wurtzite GaAs, temperature: 300, mass of: As, mass: 31.0 by Boltzmann equation in r2SCAN, with As's mass set to 31 → relative coherence contribution to the lattice thermal conductivity at 300 K (BTE, r2SCAN, one element's mass changed) 0.00 %, 4-phonon to total scattering rate ratio τ_4ph⁻¹/τ_tot⁻¹ for heat-carrying modes with one element's mass rescaled (phonon BTE, r2SCAN, 300 K) 24.0 %, phonon MFP at 50% κ_L accumulation at 300 K from the r2SCAN BTE with the atomic mass of one element modified 782.6 nm, lattice thermal conductivity along the a axis at 300 K from the Boltzmann transport equation in r2SCAN with the atomic mass of one element changed 82.80 W/m·K, r2SCAN lattice thermal conductivity κ_lat in the b direction at 300 K from the Boltzmann transport equation with one element's mass altered 82.80 W/m·K, phonon thermal conductivity in the c direction at 300 K from the BTE with r2SCAN force constants and one element assigned a different mass 76.64 W/m·K
BiAl2As in I-42d, tetragonal, temperature: 300, mass of: Bi, mass: 74.9 by Boltzmann equation in r2SCAN+rVV10, with Bi's mass set to 74.9 → relative coherence contribution to the lattice thermal conductivity at 300 K (BTE, r2SCAN, one element's mass changed) 0.51 %, 4-phonon to total scattering rate ratio τ_4ph⁻¹/τ_tot⁻¹ for heat-carrying modes with one element's mass rescaled (phonon BTE, r2SCAN, 300 K) 19.1 %, phonon MFP at 50% κ_L accumulation at 300 K from the r2SCAN BTE with the atomic mass of one element modified 447.7 nm, lattice thermal conductivity along the a axis at 300 K from the Boltzmann transport equation in r2SCAN with the atomic mass of one element changed 44.99 W/m·K, r2SCAN lattice thermal conductivity κ_lat in the b direction at 300 K from the Boltzmann transport equation with one element's mass altered 44.99 W/m·K, phonon thermal conductivity in the c direction at 300 K from the BTE with r2SCAN force constants and one element assigned a different mass 40.52 W/m·K
Cu2CdSiS4 in Pmn21, temperature: 300, mass of: Cd, mass: 200.6 by Boltzmann equation in r2SCAN, with Cd's mass set to 200.6 → relative coherence contribution to the lattice thermal conductivity at 300 K (BTE, r2SCAN, one element's mass changed) 4.07 %, 4-phonon to total scattering rate ratio τ_4ph⁻¹/τ_tot⁻¹ for heat-carrying modes with one element's mass rescaled (phonon BTE, r2SCAN, 300 K) 13.4 %, phonon MFP at 50% κ_L accumulation at 300 K from the r2SCAN BTE with the atomic mass of one element modified 166.2 nm, lattice thermal conductivity along the a axis at 300 K from the Boltzmann transport equation in r2SCAN with the atomic mass of one element changed 3.65 W/m·K, r2SCAN lattice thermal conductivity κ_lat in the b direction at 300 K from the Boltzmann transport equation with one element's mass altered 2.62 W/m·K, phonon thermal conductivity in the c direction at 300 K from the BTE with r2SCAN force constants and one element assigned a different mass 3.35 W/m·K
Cu2B2SeS3 in C2, monoclinic, temperature: 300, mass of: Cu, mass: 107.9 by Boltzmann equation in r2SCAN, with Cu's mass set to 107.9 → relative coherence contribution to the lattice thermal conductivity at 300 K (BTE, r2SCAN, one element's mass changed) 1.82 %, 4-phonon to total scattering rate ratio τ_4ph⁻¹/τ_tot⁻¹ for heat-carrying modes with one element's mass rescaled (phonon BTE, r2SCAN, 300 K) 8.9 %, phonon MFP at 50% κ_L accumulation at 300 K from the r2SCAN BTE with the atomic mass of one element modified 246.4 nm, lattice thermal conductivity along the a axis at 300 K from the Boltzmann transport equation in r2SCAN with the atomic mass of one element changed 9.35 W/m·K, r2SCAN lattice thermal conductivity κ_lat in the b direction at 300 K from the Boltzmann transport equation with one element's mass altered 7.53 W/m·K, phonon thermal conductivity in the c direction at 300 K from the BTE with r2SCAN force constants and one element assigned a different mass 8.95 W/m·K
Cd2SeS in Pna21, temperature: 300, mass of: Cd, mass: 24.3 by Boltzmann equation in r2SCAN, with Cd's mass set to 24.3 → relative coherence contribution to the lattice thermal conductivity at 300 K (BTE, r2SCAN, one element's mass changed) 2.45 %, 4-phonon to total scattering rate ratio τ_4ph⁻¹/τ_tot⁻¹ for heat-carrying modes with one element's mass rescaled (phonon BTE, r2SCAN, 300 K) 16.7 %, phonon MFP at 50% κ_L accumulation at 300 K from the r2SCAN BTE with the atomic mass of one element modified 102.2 nm, lattice thermal conductivity along the a axis at 300 K from the Boltzmann transport equation in r2SCAN with the atomic mass of one element changed 5.85 W/m·K, r2SCAN lattice thermal conductivity κ_lat in the b direction at 300 K from the Boltzmann transport equation with one element's mass altered 5.76 W/m·K, phonon thermal conductivity in the c direction at 300 K from the BTE with r2SCAN force constants and one element assigned a different mass 6.85 W/m·K
CdSiP2 in I-42d, tetragonal, temperature: 300, mass of: Cd, mass: 48.0 by Boltzmann equation in r2SCAN+rVV10, with Cd's mass set to 48 → relative coherence contribution to the lattice thermal conductivity at 300 K (BTE, r2SCAN, one element's mass changed) 0.82 %, 4-phonon to total scattering rate ratio τ_4ph⁻¹/τ_tot⁻¹ for heat-carrying modes with one element's mass rescaled (phonon BTE, r2SCAN, 300 K) 10.1 %, phonon MFP at 50% κ_L accumulation at 300 K from the r2SCAN BTE with the atomic mass of one element modified 311.2 nm, lattice thermal conductivity along the a axis at 300 K from the Boltzmann transport equation in r2SCAN with the atomic mass of one element changed 19.31 W/m·K, r2SCAN lattice thermal conductivity κ_lat in the b direction at 300 K from the Boltzmann transport equation with one element's mass altered 19.31 W/m·K, phonon thermal conductivity in the c direction at 300 K from the BTE with r2SCAN force constants and one element assigned a different mass 18.94 W/m·K
chalcopyrite AlAgTe2, temperature: 300, mass of: Ag, mass: 6.9 by Boltzmann equation in r2SCAN+rVV10, with Ag's mass set to 6.9 → relative coherence contribution to the lattice thermal conductivity at 300 K (BTE, r2SCAN, one element's mass changed) 2.84 %, 4-phonon to total scattering rate ratio τ_4ph⁻¹/τ_tot⁻¹ for heat-carrying modes with one element's mass rescaled (phonon BTE, r2SCAN, 300 K) 21.3 %, phonon MFP at 50% κ_L accumulation at 300 K from the r2SCAN BTE with the atomic mass of one element modified 53.6 nm, lattice thermal conductivity along the a axis at 300 K from the Boltzmann transport equation in r2SCAN with the atomic mass of one element changed 3.81 W/m·K, r2SCAN lattice thermal conductivity κ_lat in the b direction at 300 K from the Boltzmann transport equation with one element's mass altered 3.81 W/m·K, phonon thermal conductivity in the c direction at 300 K from the BTE with r2SCAN force constants and one element assigned a different mass 3.36 W/m·K
hexagonal La2O2S, temperature: 300, grain: 20, mass of: O, mass: 4.0 by Boltzmann equation in r2SCAN, with O's mass set to 4 → relative coherence contribution to the lattice thermal conductivity at 300 K (BTE, r2SCAN, one element's mass changed) 1.00 %, 4-phonon to total scattering rate ratio τ_4ph⁻¹/τ_tot⁻¹ for heat-carrying modes with one element's mass rescaled (phonon BTE, r2SCAN, 300 K) 5.0 %, phonon MFP at 50% κ_L accumulation at 300 K from the r2SCAN BTE with the atomic mass of one element modified 45.9 nm, lattice thermal conductivity along the a axis at 300 K from the Boltzmann transport equation in r2SCAN with the atomic mass of one element changed 18.12 W/m·K, r2SCAN lattice thermal conductivity κ_lat in the b direction at 300 K from the Boltzmann transport equation with one element's mass altered 18.12 W/m·K, phonon thermal conductivity in the c direction at 300 K from the BTE with r2SCAN force constants and one element assigned a different mass 11.93 W/m·K